Computed values

(Mg, Mo)-codoped w-GaN with Mg on 37.5% and Mo on 12.5% of cation sites, stress-free, one quasi-random Ga24Mg18Mo6N48 cell / PBEsol (remark: the same calculation in HSE06 missed its lab check) / theoretical electronic band gap (counting any defect levels) 0.04 eV
SiH3 adsorbed on a Ni/Si-terminated NiSi(111) slab already carrying 1.3 iPr-amd per nm², 1.54 nm² cell, iPr-amd: N,N'-diisopropylacetamidinate / RPBE//rev-vdW-DF2 (remark: the same calculation in rev-vdW-DF2 missed its lab check on clean surfaces; the clean surface's cell may differ in width) / change in adsorbate binding energy from the clean surface (positive = weakened, negative = strengthened) 0.32 eV
gas-phase protolytic ligand exchange between IrF6 and (CH3)2NNH2 forming Ir(CH3N(CH3)NH)F5 and HF / PW6B95-D3(BJ)//ωB97X-D3(BJ) (remark: the same calculation in ωB97M-V missed its lab check on transition metals' reaction enthalpies; spin-contaminated; strong spin-orbit coupling is left out) / 298 K reaction enthalpy -262.2 kJ/mol
atomic N adsorbed on bare Re(0001), coverage 0.95 per nm² / r²SCAN+rVV10 / shortest interfacial N-Re bond, adsorbate N to substrate Re 1.95 angstrom